a single Hf atom adsorbed on W(100) was studied in RPBE (remark: the same calculation in r2SCAN+rVV10 missed its lab check on barriers), where its adatom migration barrier for hopping in the most favourable direction equals 1.342 eV, its hopping diffusion barrier along the second easiest direction equals 1.721 eV and its exchange-mechanism migration barrier of the adatom at the surface equals 1.884 eV.
Within r2SCAN+rVV10, the reaction Ga-O + HBr → Ga-Br + H-O of one molecule with one Ga-O bond in a-Ga2O3 (at a typical 2.01 Å bond making Ga–O–Ga angles of 107° and 131°, target Ga bonded to 6 O, leaving O to 3 Ga) (remark: a learned potential made the glass; other bonds change too; the molecule falls apart with no barrier) is found to have a ZPE correction to the reaction energy (from the gas-phase molecule and pristine glass) of 0.18 eV.
Within collision-limit rate theory on ωB97M-V//ωB97X-D3(BJ), the gas-phase protolysis CuI + (CH3)3CNH2 → Cu((CH3)3CNH) + HI (remark: this method missed its lab check on rates; no saddle was found, and the real rate may be far lower; the pair may be trapped as a complex) is found to have a log10 of an upper limit on the rate constant (cm³ molecule⁻¹ s⁻¹) at 100 °C in the high-pressure limit of -35.1, a log10 of an upper limit on the rate constant (cm³ molecule⁻¹ s⁻¹) at 200 °C in the high-pressure limit of -29.7, a log10 of an upper limit on the rate constant (cm³ molecule⁻¹ s⁻¹) at 300 °C in the high-pressure limit of -26.2 and a log10 of an upper limit on the rate constant (cm³ molecule⁻¹ s⁻¹) at 400 °C in the high-pressure limit of -23.7.
the reaction AlH(CH3)2* → AlH(CH3)* + CH3* on the Al/Ni termination of NiAl(110) precovered by CH3 at 7.5 per nm² (lateral cell area: 0.94 nm²) was studied in harmonic transition-state theory on RPBE//rev-vdW-DF2 (remark: the barrier may be far too high, as the path may not begin at the reactant's lowest pose; counts from the reactant's rearranged layer; the top may be too high, as its layer is in a higher form than the reactant's), where its common logarithm of the reaction probability per surface collision from the gas phase at 300 °C, layer blocking not included equals -17.4.
Within optB86b-vdW on r2SCAN geometries, vacancy-mediated migration of Li in Ta [Im-3m, no. 229] (substitutional on the Ta site, paired with V_Ta) (remark: not checked against measurements) is found to have an Em (3D) of 0.83 eV, a highest transition-state energy among the impurity hops, referenced to the ground-state impurity–vacancy complex of 0.34 eV and a vacancy–solute binding energy, positive for attraction of 0.26 eV.
Hg on Ge's site in rutile GeO2 [P42/mnm] (net spin 2 μB at charge 0 and 1 μB at charge -1) was studied in DD-r2SCAN (remark: such values missed their lab check), where its Eem for electron capture at q = 0 (vertical, if radiative) equals 1.89 eV, its Franck-Condon photoionization energy for electron release from charge -1 equals 3.65 eV, its vertical emission energy for radiative capture of a hole by the defect in charge state -1 equals 1.35 eV and its Franck-Condon photoionization energy for hole release from charge 0 equals 3.11 eV.
A F-for-O substitution paired with a Hf-for-Al substitution in sapphire (Al2O3) (charge -1, spin 1/2, about C1 symmetry, nucleus: O with 4 Al at 1.86 to 1.98 Å, 3.28 Å from the atom with the most spin) was studied in HSE06, where its a_iso(¹⁷O) equals -9.82 MHz, its anisotropic ¹⁷O hyperfine coupling constant b (A∥ = a + 2b) equals -1.53 MHz, its ¹⁷O quadrupole coupling constant equals 2.45 MHz, its asymmetry parameter of the electric-field-gradient (EFG) tensor equals 0.50, its N↑ − N↓ in the atom's Voronoi cell equals 0.015 electrons and its atomic s spin population ρs (PAW sphere) equals 0.001 electrons.
Within rev-vdW-DF2, B at a subsurface interstitial site of Si-terminated PtSi(011) (cell convention b < a < c, B, 1.3 nm⁻², most stable site located 2.37–4.73 Å under the surface) (remark: a host atom moved far off its site) is found to have a maximal displacement magnitude among host atoms of 1.41 Å and a lattice distortion energy of the host of 2.50 eV.
An In atom (bonded to 5 O and 1 H; to 6 O without the defect; 2.01 Å from the defect) at an O vacancy with one H 3.6 Å away (charge -1; as H on metal; the missing O was bonded to 2 In and 1 Zn; the metals nearest to the vacant site are In at 1.6 Å, In at 2.1 Å, In at 2.2 Å, Zn at 2.6 Å and Zn at 3.1 Å) in non-crystalline In–Ga–Zn oxide with [In]:[Ga]:[Zn] = 3:1:1 was studied in r²SCAN (remark: not checked against measurements; a learned potential made the glass; it may ionize in a larger cell; metals trap two of the electrons, and in HSE06 such forms are almost never as stable as charge +1; without the cell's charged background, about 0.2 eV higher per unit of positive charge; with the core hole its sign may differ), where its In 1s XPS binding energy shift (initial-state approximation) referenced to the mean of all In sites in the defect-free film equals 0.29 eV and its initial-state chemical shift of the In 1s XPS binding energy from the same atom's defect-free value equals 0.83 eV.
Within binary-encounter-Bethe (BEB) theory on G0W0 levels//ωB97X-D3(BJ), gaseous IrF2Cl (name: chlorodifluoroiridium) (remark: not checked against measurements) is found to have a 12 eV total electron ionisation (EI) cross-section of 0.281 Å², a 15 eV total electron ionisation (EI) cross-section of 1.24 Å², a 20 eV total electron ionisation (EI) cross-section of 3.56 Å², a 30 eV total electron ionisation (EI) cross-section of 7.04 Å², a 50 eV total electron ionisation (EI) cross-section of 10.2 Å² and a 70 eV total electron ionisation (EI) cross-section of 11.1 Å².
The reaction HCl(g) → HCl(surface, split or whole) on initially bare hexagonal La2O3(0001), after adsorbing 7.5 HCl per nm² (1.20 nm² cell) was studied in r2SCAN+rVV10 (remark: not checked against measurements; a rebuilt layer, which a real surface needn't reach), where its average reaction energy from zero to this coverage equals -2.25 eV and its average reaction energy from 5.8 per nm² to this coverage equals -2.21 eV.
Within r²SCAN, interfacial diffusion of Pd along the Ti-terminated Rh(111)–TiN(111) coincidence boundary (16:13 lattice match, 13.9° rotation, strains of -0.4% and -0.4% in TiN) (remark: this method missed its lab check; an idealized interface; metastable, as the host can rebuild around the defect) is found to have an E_seg relative to the most stable bulk Rh site (negative = bound) of -0.17 eV.
Within r²SCAN, an In atom (bonded to 5 O at 2.08 to 2.25 Å) in amorphous In-Ga-Zn oxide (In:Ga:Zn = 2:1:2) (defect-free, quenched sample 6) (remark: such values missed their lab check, which had only other elements; a learned potential made the glass) is found to have a ¹¹⁵In NQCC (C_Q) of 124 MHz and an EFG tensor asymmetry of 0.52.
Within HSE06-D3(BJ)//r2SCAN+rVV10, the etch step (*Si)(*SiH)2SiH + F2(g) → (*Si)(*SiH)2SiF + HF(g) (F2 replacing H) on Si(110):H (1 H per top Si) (1.25 nm² slab model) (remark: not checked against measurements; the molecule's second half may instead land elsewhere or escape) is found to have an energy of reaction from infinitely separated reactants to surface-bound products prior to desorption of -6.75 eV and a desorption energy E_des of the volatile product of 0.10 eV.
Within LAK on r2SCAN geometries, InAs (F-43m) at a substitutional Hg doping level of 5.6×10²⁰ cm⁻³ (In-site dopant fraction x = 3.12%) (regular array of uncharged dopant atoms, r2SCAN+rVV10-optimized cell of the undoped host, spin-orbit effects omitted) (remark: not checked against measurements) is found to have a M_rms·V_cell for dopant scattering of holes (q = 0.52 Å⁻¹, states 0.24 eV from Ev) of 87 eV Å³.
Within DD-r2SCAN, Cl on C's site next to Ti on Si's site in 4H-SiC [P63mc] (in its lowest form at each charge) (remark: not checked against measurements) is found to have a (3+/2+) thermodynamic transition level above the valence band edge of 1.76 eV, a pressure coefficient of the (+3/+2) transition level relative to the valence band maximum of 6 meV/GPa and a pressure derivative of the (+3/+2) level depth below the conduction-band minimum of -3 meV/GPa.
Within DD-r2SCAN, F on O's site next to interstitial H in HfZrO4 [Pc] (on the O site with 1 Hf + 2 Zr neighbours at a mean 2.11 Å, net spin 1 μB at charge +1 and 0 μB at charge 0, in a metastable form at charge +1) (remark: one charge is never the lowest (negative U); such values missed their lab check) is found to have a Franck–Condon relaxation energy in charge state +1 after a vertical transition from charge state 0 of 1.67 eV, a Huang–Rhys factor S for relaxation in charge state +1 from the geometry of charge state 0 of 47, an effective mode energy in charge state +1, one-dimensional +1/0 configuration coordinate of 32 meV, a Franck–Condon relaxation energy in charge state 0 after a vertical transition from charge state +1 of 2.01 eV, a Huang–Rhys factor S for relaxation in charge state 0 from the geometry of charge state +1 of 46 and an effective mode energy in charge state 0, one-dimensional +1/0 configuration coordinate of 40 meV.
Within DD-r2SCAN, Tc on In's site in bixbyite In2O3 [Ia-3] (on the In site with 6 O neighbours at a mean 2.19 Å, net spin 1 μB at charge +3 and 2 μB at charge +2) (remark: from an extrapolated curve; such barriers missed their lab check, and real ones can be far lower) is found to have a ΔEb for electron capture, q = +3 (classical, from potential energy curves along the configuration coordinate) of 0.43 eV.
Within DD-r2SCAN, an Al-for-Y substitution paired with a N-for-O substitution in cubic Y2O3 (lowest-energy configuration for each charge state) (remark: not checked against measurements) is found to have a lowest of the three principal elastic dipole components, charge -1, Fermi level pinned to the VBM (positive = lattice dilation) of -11.8 eV, an intermediate principal value of the elastic dipole tensor (positive = expansive) for charge state -1, Fermi level at the VBM of -10.2 eV and a P1 in the -1 charge state for EF = Ev (elastic dipole principal values ordered P1 ≥ P2 ≥ P3, positive for dilatation of the crystal) of -7.1 eV.
Within HSE06, a S-for-N substitution paired with a Sc-for-Al substitution in 2H-AlN (charge 0, spin 1/2, about Cs symmetry, nucleus: S with 3 Al at 2.19 Å and 1 Sc at 2.39 Å, part of the defect, 2.39 Å from the atom with the most spin) is found to have a ³³S nuclear quadrupole coupling constant of 4.81 MHz, an asymmetry parameter of the electric-field-gradient (EFG) tensor of 0.05, a N↑ − N↓ in the atom's Voronoi cell of 0.075 electrons, an atomic s spin population ρs (PAW sphere) of -0.002 electrons, an atomic p spin population ρp (PAW sphere) of -0.011 electrons and an integrated d spin density inside the atomic PAW sphere of 0.024 electrons.
TiN [Fm-3m] (in shear on (111) along [11-2], other stresses relaxed) was studied in r²SCAN (remark: past the first instability in r2SCAN), where its relative volume change at 17.5% shear strain equals 2.8 %, its relative volume change at 21% shear strain equals 3.9 %, its relative volume change at 24.5% shear strain equals 5.2 %, its relative volume change at 28% shear strain equals 6.7 %, its relative volume change at 31.5% shear strain equals 8.2 % and its relative volume change at 35% shear strain equals 10.0 %.
Within r²SCAN, ZrC [Fm-3m, no. 225] (fully relaxed (111)[11-2] shear deformation) (remark: past the first instability in r2SCAN) is found to have a stored elastic energy under 17.5% shear deformation of 219.6 meV per atom, a stored elastic energy under 21% shear deformation of 311.4 meV per atom, a stored elastic energy under 24.5% shear deformation of 415.7 meV per atom, a stored elastic energy under 28% shear deformation of 530.5 meV per atom, a stored elastic energy under 31.5% shear deformation of 654.1 meV per atom and a stored elastic energy under 35% shear deformation of 784.5 meV per atom.
The etch step (*C)3CH + H(g) → (*C)2CH2 + *C• (H• breaking the C-C back bond) on 1 ML H on diamond(111), i.e. one H atom per top-layer C atom (0.88 nm² slab model) was studied in r2SCAN+rVV10 (remark: charges from the smooth valence density), where its Bader charge of the reacting H atom at the transition state equals -0.05 e.
Within optB88-vdW//rev-vdW-DF2, the reaction MoOF4* → MoF4* + O* on Mo(110) precovered with 10.7 H per nm² (1.12 nm² cell) (remark: the same calculation in rev-vdW-DF2 missed its lab check on clean surfaces' barriers) is found to have an activation barrier relative to the adsorbed reactant of 0.24 eV, a transition-state energy referenced to the vapor-phase reactant of -2.77 eV and a change in apparent activation energy relative to the clean surface, both measured from the gas phase of 0.82 eV.